DFT results

Formula	System	Method	Remark	Log10 of the rate constant of the reaction from the adsorbed state in s⁻¹ (250 °C)
amorphous HfO2 surface with an OH density of 6.7 nm⁻²	reaction Hf(NMe2)4 → HfC8H24N4(H)* (in which the surface's O-H bond parts, with what it took from the surface in brackets; Hf(NMe2)4 = tetrakis(dimethylamido)hafnium) at a full inhibitor layer of imidazole (bound by imidazole + OH* → C3H3N2* + H2O; 3.3 per nm²), less one molecule per cell,, supercell area 1.19 nm², p_gas = 10 Pa	transition-state theory on ωB97M-V//r2SCAN+rVV10	not checked against measurements; from a constrained structure, not a true saddle; one patch of a glass that a learned potential made; with estimated vibrations	11.7